Calculated properties

At the HSE06 level, GeSi (Iba2) shows a density of states within about 0.2 eV of the Fermi level of 0.028 states/eV per atom.

According to SCAN, HfZrCN (P4/mmm) has a density of states within about 0.2 eV of the Fermi level of 0.222 states/eV per atom and a mean Fermi velocity of 9.049 10⁵ m/s.

At the BEEF-vdW level, lanthanum manganese arsenide (LaMnAs) (P4/nmm) shows a density of states within about 0.2 eV of the Fermi level of 0.719 states/eV per atom, a spin polarisation near the Fermi level of 0.08 % and a largest spin moment on one atom of 1.987 μB.

According to r²SCAN, hafnium carbide (Hf2C) (P-31m) has a density of states within about 0.2 eV of the Fermi level of 0.806 states/eV per atom.

According to LDA, Ti3S2Te4 (P3m1) has a density of states within about 0.2 eV of the Fermi level of 0.520 states/eV per atom.

According to HSE06, cobalt aluminum silicide (CoAlSi) (P21/m) (pressure: 6 GPa) has a density of states within about 0.2 eV of the Fermi level of 0.348 states/eV per atom.

At the OFR2 level, intermetallic MgSn5 (P-62m) (+2.25% [0001] uniaxial strain, lateral dimensions fixed) shows a density of states within about 0.2 eV of the Fermi level of 0.505 states/eV per atom.

According to BLYP, intermetallic MnFe2Co3 (P4/mmm) (-1.2% (110) biaxial strain) has a density of states within about 0.2 eV of the Fermi level of 0.524 states/eV per atom, a spin polarisation near the Fermi level of -10.68 % and a largest spin moment on one atom of 3.122 μB.

According to rVV10, scandium gallium nitride (Sc4Ga2N) (I4/mmm) has a density of states within about 0.2 eV of the Fermi level of 0.599 states/eV per atom.

At the HSE06 level, intermetallic TaAuAg (P4/nmm) shows a density of states within about 0.2 eV of the Fermi level of 0.305 states/eV per atom.

According to LDA, lutetium osmium aluminum boride (LuOs2Al2B) (P4/mmm) has a density of states within about 0.2 eV of the Fermi level of 0.353 states/eV per atom.

According to vdW-DF-C09, intermetallic LaYAuPd (F-43m) (at the lattice parameters of LaYIrPd) has a density of states within about 0.2 eV of the Fermi level of 0.806 states/eV per atom and a mean Fermi velocity of 4.489 10⁵ m/s.

At the OFR2 level, intermetallic MnFe2Pd (I4/mmm) (remark: not the ground state) shows a density of states within about 0.2 eV of the Fermi level of 0.732 states/eV per atom, a mean Fermi velocity of 3.857 10⁵ m/s, a spin polarisation near the Fermi level of -37.09 % and a largest spin moment on one atom of 3.455 μB.

According to vdW-DF3-opt1, LaScS2 (R3m) has a density of states within about 0.2 eV of the Fermi level of 0.377 states/eV per atom.

At the HSE06 level, hafnium silicide (Hf2Si) (I4/mcm) shows a density of states within about 0.2 eV of the Fermi level of 0.338 states/eV per atom.

At the SOGGA11 level, NiPd5GeSi2 (Amm2) shows a density of states within about 0.2 eV of the Fermi level of 0.242 states/eV per atom.

At the LDA level, intermetallic HfPdCuIn (F-43m) shows a density of states within about 0.2 eV of the Fermi level of 0.369 states/eV per atom and a mean Fermi velocity of 5.229 10⁵ m/s.

At the BEEF-vdW level, CuAuZnPbSe4 (I-4) (on the lattice of CuAuZnGeSe4) shows a density of states within about 0.2 eV of the Fermi level of 0.353 states/eV per atom.

According to v2-sregTM, ordered MgNi2As0.5P1.5 (Amm2) (sheared by +1.8% between the [100] and [001] axes) has a density of states within about 0.2 eV of the Fermi level of 0.436 states/eV per atom.

According to HSE06, intermetallic Y3Co2Ga (P4/mmm) (-0.75% (001) biaxial strain) has a density of states within about 0.2 eV of the Fermi level of 0.403 states/eV per atom, a spin polarisation near the Fermi level of 4.32 %, a largest spin moment on one atom of 1.685 μB, an energy relative to the unstrained cell of 1.130 meV/atom and a mean in-plane stress, positive in tension of -1.008 GPa.

At the vdW-DF level, intermetallic Ti3In (I4/mmm) shows a density of states within about 0.2 eV of the Fermi level of 0.976 states/eV per atom and a mean Fermi velocity of 2.395 10⁵ m/s.

At the optPBE-vdW level, intermetallic MoCo3 (Pmmn) shows a density of states within about 0.2 eV of the Fermi level of 0.903 states/eV per atom, a spin polarisation near the Fermi level of -7.60 % and a largest spin moment on one atom of 0.792 μB.

According to HSE06, titanium germanide (TiGe) (Pnma) has a density of states within about 0.2 eV of the Fermi level of 0.187 states/eV per atom.

According to r²SCAN, copper silicide (Cu3Si) (Pm-3m) (at the lattice parameters of Ni3Si) has a density of states within about 0.2 eV of the Fermi level of 0.233 states/eV per atom, a mean Fermi velocity of 10.77 10⁵ m/s, a Drude plasma energy (mean over directions) of 8.526 eV and a resistivity times mean free path, ρλ (mean over directions) of 7.643 10⁻¹⁶ Ω m².

At the BEEF-vdW level, intermetallic La2Cu2Sn (Immm) shows a density of states within about 0.2 eV of the Fermi level of 0.891 states/eV per atom.

According to rSCAN, ordered Sn0.5Si0.5C3 (P3m1) has a density of states within about 0.2 eV of the Fermi level of 0.164 states/eV per atom.

According to r2SCAN+rVV10+SOC, ordered YSb0.2P0.8 (Immm) has a density of states within about 0.2 eV of the Fermi level of 0.100 states/eV per atom.

According to PBEsol+SOC, intermetallic TaPt (P4/mmm) has a density of states within about 0.2 eV of the Fermi level of 0.565 states/eV per atom and a mean Fermi velocity of 6.143 10⁵ m/s.

According to LDA, tin silicide (SnSi2) (I41/amd) (at the lattice parameters of GeSi2) has a density of states within about 0.2 eV of the Fermi level of 0.052 states/eV per atom.

According to HSE12, Ru (Pm-3n) has a density of states within about 0.2 eV of the Fermi level of 0.490 states/eV per atom.

According to PBEsol, ordered Sr0.5Ca0.5PtGa2 (Amm2) has a density of states within about 0.2 eV of the Fermi level of 0.434 states/eV per atom, a shear modulus (Hill average) of 31.98 GPa, a Young's modulus (Hill average) of 82.00 GPa, a Poisson's ratio (Hill average) of 0.282, a longitudinal speed of sound in a polycrystal of 3.563 km/s and a transverse speed of sound in a polycrystal of 1.964 km/s.

At the WC level, calcium copper fluoride (CaCuF6) (R-3) (-1.6% (0001) biaxial strain) (remark: doubtful: the average over energy may be far from the value at the Fermi level itself, and can even change the other way) shows a density of states within about 0.2 eV of the Fermi level of 0.634 states/eV per atom.